Calculations on the first intermediate in the aqueous cleavage of the Ge-Ge bond of Ge(GeH3)(OH)2-GeH3 (a cluster model of germanium) by HF (3 further explicit waters, etchant at 1 mol/L, associative path; at this point: adduct) with B3LYP-D4/C-PCM yield a distance between the central Ge and the leaving Ge of 2.442 Å, a new Ge–F bond length of 2.030 Å and an entering group–reaction centre–leaving group bond angle of 87 °.

Calculations on the second intermediate in the aqueous cleavage of the Ge-Ge bond of Ge(GeH3)2F-GeH3 (a cluster model of germanium) by F⁻ (3 further explicit waters, etchant at 1 mol/L, associative path; at this point: with the bond broken and a new group on the center) with B3LYP-D4/C-PCM yield a distance between the central Ge and the leaving Ge of 4.180 Å, a new Ge–O bond length of 2.530 Å and an entering group–reaction centre–leaving group bond angle of 87 °.

Calculations on the transition state in the aqueous cleavage of the Ge-Ge bond of GeH2(GeH3)-GeH3 (a cluster model of germanium) by HF with H3O⁺ (3 further explicit waters, etchant at 1 mol/L, its parts already together, direct path with no adduct; at this point: Ge-F forms, Ge-Ge breaks and 3 H transfers) with B3LYP-D4/C-PCM yield a distance between the central Ge and the leaving Ge of 3.302 Å, a magnitude of the imaginary frequency ν‡ of 221 cm-1, an internuclear distance of the nascent Ge–F bond of 1.881 Å and a ∠(forming bond, bond to LG) of 167 °.

With B3LYP-D4/C-PCM, we obtain for the first intermediate in the aqueous cleavage of the Ge-Ge bond of Ge(OH)2-Ge on an edge of a ten-atom cage cut from germanium and capped with H, as on a (100) face (a cluster model of germanium) by HF (3 further explicit waters, etchant at 1 mol/L, associative path; at this point: adduct) a distance between the central Ge and the leaving Ge of 2.462 Å, a new Ge–F bond length of 2.053 Å and an entering group–reaction centre–leaving group bond angle of 87 °.

Calculations on the third transition state in the aqueous cleavage of the Ge-Ge bond of GeH(GeH3)F-GeH3 (a cluster model of germanium) by water (3 further explicit waters, in pure water, associative path; at this point: H transfer) with B3LYP-D4/C-PCM yield a distance between the central Ge and the leaving Ge of 4.602 Å and a magnitude of the imaginary frequency ν‡ of 724 cm-1.

With B3LYP-D4/C-PCM, we obtain for the first transition state in the aqueous oxidation of the Ge-Ge bond of GeF3-GeH3 (a cluster model of germanium) by H2O2 (3 further explicit waters, etchant at 1 mol/L, multistep oxidation; at this point: Ge-O forms, Ge-Ge breaks and H transfer) a distance between the central Ge and the leaving Ge of 2.480 Å and a magnitude of the imaginary frequency ν‡ of 46 cm-1.

With B3LYP-D4/C-PCM, we obtain for the intermediate in the aqueous cleavage of the Ge-Ge bond of GeH2F-GeH3 (a cluster model of germanium) by HF (3 further explicit waters, etchant at 1 mol/L, associative path; at this point: adduct) a distance between the central Ge and the leaving Ge of 2.435 Å.

Calculations on the first transition state in the aqueous cleavage of the Ge-Ge bond of Ge(GeH3)(OH)2-GeH3 (a cluster model of germanium) by OH⁻ with N(CH3)4⁺ (3 further explicit waters, etchant at 1 mol/L, its parts already together, associative path; at this point: Ge-O forms) with B3LYP-D4/C-PCM yield a distance between the central Ge and the leaving Ge of 2.445 Å, a magnitude of the imaginary frequency ν‡ of 42 cm-1, an internuclear distance of the nascent Ge–O bond of 3.112 Å and a ∠(forming bond, bond to LG) of 76 °.

Calculations on the first intermediate in the aqueous cleavage of the Ge-Ge bond of GeF3-GeH3 (a cluster model of germanium) by HF2⁻ (3 further explicit waters, etchant at 1 mol/L, associative path; at this point: adduct) with B3LYP-D4/C-PCM yield a distance between the central Ge and the leaving Ge of 2.441 Å.

With B3LYP-D4/C-PCM, we obtain for the second intermediate in the aqueous cleavage of the Ge-Ge bond of GeH(GeH3)F-GeH3 (a cluster model of germanium) by F⁻ (3 further explicit waters, etchant at 1 mol/L, associative path; at this point: with the bond broken and a new group on the center) (remark: a structure keeps a stray imaginary mode) a distance between the central Ge and the leaving Ge of 4.643 Å, a new Ge–O bond length of 2.221 Å and an entering group–reaction centre–leaving group bond angle of 42 °.

Calculations on the second transition state in the aqueous cleavage of the Ge-Ge bond of Ge(SiH3)2(OH)-GeH3 (a cluster model of SiGe) by HF2⁻ (3 further explicit waters, etchant at 1 mol/L, direct path with no adduct; at this point: Ge-F forms and 2 H transfers) with B3LYP-D4/C-PCM yield a distance between the central Ge and the leaving Ge of 5.457 Å, a magnitude of the imaginary frequency ν‡ of 624 cm-1, an internuclear distance of the nascent Ge–F bond of 2.388 Å and a ∠(forming bond, bond to LG) of 83 °.

With B3LYP-D4/C-PCM, we obtain for the first transition state in the aqueous cleavage of the Ge-Ge bond of GeH2(GeH3)-GeH3 (a cluster model of germanium) by water (helped by H3PO4) (3 further explicit waters, etchant at 1 mol/L, direct path with no adduct; at this point: Ge-O forms and Ge-Ge breaks) a distance between the central Ge and the leaving Ge of 3.507 Å, a magnitude of the imaginary frequency ν‡ of 136 cm-1, an internuclear distance of the nascent Ge–O bond of 1.965 Å and a ∠(forming bond, bond to LG) of 167 °.

With B3LYP-D4/C-PCM, we obtain for the transition state in the aqueous oxidation of the Ge-Ge bond of Ge(GeH3)3-GeH3 (a cluster model of germanium) by H2O2 (3 further explicit waters, etchant at 1 mol/L, one-step oxidation; at this point: 2 Ge-O bonds form, Ge-Ge breaks, O-O breaks and H transfer) a distance between the central Ge and the leaving Ge of 2.617 Å, a magnitude of the imaginary frequency ν‡ of 538 cm-1, an internuclear distance of the nascent Ge–O bond of 2.538 Å and a ∠(forming bond, bond to LG) of 52 °.

With B3LYP-D4/C-PCM, we obtain for the first transition state in the aqueous oxidation of the Ge-Ge bond of Ge(GeH3)2F-GeH3 (a cluster model of germanium) by H2O2 (3 further explicit waters, etchant at 1 mol/L, multistep oxidation; at this point: Ge-O forms and 2 H transfers) a distance between the central Ge and the leaving Ge of 2.442 Å, a magnitude of the imaginary frequency ν‡ of 272 cm-1, an internuclear distance of the nascent Ge–O bond of 2.191 Å and a ∠(forming bond, bond to LG) of 89 °.

With B3LYP-D4/C-PCM, we obtain for the transition state in the aqueous oxidation of the Ge-Ge bond of GeH3-GeH3 (a cluster model of germanium) by HO2⁻ (3 further explicit waters, etchant at 1 mol/L, one-step oxidation; at this point: 2 Ge-O bonds form, Ge-Ge breaks, O-O breaks and H transfer) a distance between the central Ge and the leaving Ge of 2.580 Å, a magnitude of the imaginary frequency ν‡ of 528 cm-1, an internuclear distance of the nascent Ge–O bond of 2.268 Å and a ∠(forming bond, bond to LG) of 53 °.

Calculations on the second transition state in the aqueous cleavage of the Ge-Ge bond of Ge(GeH3)2(OH)-GeH3 (a cluster model of germanium) by OH⁻ (3 further explicit waters, etchant at 1 mol/L, associative path; at this point: Ge-Ge breaks) with B3LYP-D4/C-PCM yield a distance between the central Ge and the leaving Ge of 3.566 Å and a magnitude of the imaginary frequency ν‡ of 33 cm-1.

With B3LYP-D4/C-PCM, we obtain for the second transition state in the aqueous cleavage of the Ge-Ge bond of GeH(SiH3)2-GeH3 (a cluster model of SiGe) by water (3 further explicit waters, in pure water, direct path with no adduct; at this point: H transfer) a distance between the central Ge and the leaving Ge of 4.120 Å and a magnitude of the imaginary frequency ν‡ of 834 cm-1.

Calculations on the transition state in the aqueous oxidation of the Ge-Ge bond of GeH3-GeH3 (a cluster model of germanium) by peracetic acid (3 further explicit waters, etchant at 1 mol/L, one-step oxidation; at this point: 2 Ge-O bonds form, Ge-Ge breaks and O-O breaks) with B3LYP-D4/C-PCM yield a distance between the central Ge and the leaving Ge of 2.600 Å, a magnitude of the imaginary frequency ν‡ of 542 cm-1, an internuclear distance of the nascent Ge–O bond of 2.416 Å and a ∠(forming bond, bond to LG) of 56 °.

Calculations on the intermediate in the aqueous oxidation of the Ge-Ge bond of GeH2F-GeH3 (a cluster model of germanium) by H2O2 (3 further explicit waters, etchant at 1 mol/L, multistep oxidation; at this point: adduct) with B3LYP-D4/C-PCM yield a distance between the central Ge and the leaving Ge of 2.441 Å, a new Ge–O bond length of 2.023 Å and an entering group–reaction centre–leaving group bond angle of 89 °.

Calculations on the first intermediate in the aqueous cleavage of the Ge-Ge bond of Ge(GeH3)F2-GeH3 (a cluster model of germanium) by F⁻ (3 further explicit waters, etchant at 1 mol/L, associative path; at this point: adduct) with B3LYP-D4/C-PCM yield a distance between the central Ge and the leaving Ge of 2.448 Å.

Calculations on the second transition state in the aqueous oxidation of the Ge-Ge bond of GeH2F-GeH3 (a cluster model of germanium) by peracetic acid (3 further explicit waters, etchant at 1 mol/L, multistep oxidation; at this point: Ge-O forms, Ge-Ge breaks, O-O breaks and 2 H transfers) with B3LYP-D4/C-PCM yield a distance between the central Ge and the leaving Ge of 2.561 Å and a magnitude of the imaginary frequency ν‡ of 505 cm-1.

With B3LYP-D4/C-PCM, we obtain for the sixth intermediate in the aqueous oxidation of the Ge-Ge bond of GeF3-GeH3 (a cluster model of germanium) by HO2⁻ (3 further explicit waters, etchant at 1 mol/L, multistep oxidation; at this point: with the bond broken and nothing in its place) a distance between the central Ge and the leaving Ge of 7.226 Å.

With B3LYP-D4/C-PCM, we obtain for the first intermediate in the aqueous cleavage of the Ge-Ge bond of Ge(GeH3)(OH)2-GeH3 (a cluster model of germanium) by NH2O⁻ (3 further explicit waters, etchant at 1 mol/L, associative path; at this point: adduct) a distance between the central Ge and the leaving Ge of 2.445 Å.

Calculations on the second transition state in the aqueous cleavage of the Ge-Ge bond of Ge(GeH3)2F-GeH3 (a cluster model of germanium) by HF2⁻ (3 further explicit waters, etchant at 1 mol/L, associative path; at this point: Ge-F forms, Ge-Ge breaks and H transfer) with B3LYP-D4/C-PCM yield a distance between the central Ge and the leaving Ge of 3.537 Å, a magnitude of the imaginary frequency ν‡ of 32 cm-1, an internuclear distance of the nascent Ge–F bond of 2.938 Å and a ∠(forming bond, bond to LG) of 95 °.